DFT results

[r2SCAN+U] triclinic Li4FeO4 (P-1, #2): electron mass (at 10° from [1−10]) = 1.6 m_e, electron mass (at 12° from the normal to the ab plane) = 5.8 m_e, electron mass (at 9° from [110]) = 13 m_e
[r²SCAN] rhombohedral ScZr2Fe9 (R-3m, #166): magnetisation = 1.23 T, spin polarisation at Fermi level = -32 %
[r²SCAN] hexagonal Hf3Rh2CuAl3 (P-62m, #189): interband ε2 (3 eV) = 16, interband ε2 (5 eV) = 11
[HSE06] trigonal LuCuS2 (P3m1, #156): calculated band gap = 2.4 eV
[r²SCAN] monoclinic Rb2KNpO4 (C2/m, #12): net moment = 0.2 μB/atom
[r²SCAN] monoclinic MgTi4S8 (C2/m, #12): absorption of a small sphere in water (400 to 700 nm) = 15 μm²/μm³, absorption of a small sphere in water (700 to 1350 nm) = 5.1 μm²/μm³
[r2SCAN+rVV10 shifted to the HSE06 gap] C12H26Br2N2O2 (P-1): refractive index at long wavelengths = 1.64, electronic permittivity = 2.69, refractive index at 589 nm = 1.66, birefringence at long wavelengths = 0.023, birefringence at 589 nm = 0.025, Abbe number = 55
[r²SCAN] Ti6FeCo5 (Cmmm): net moment = 0.4 μB/atom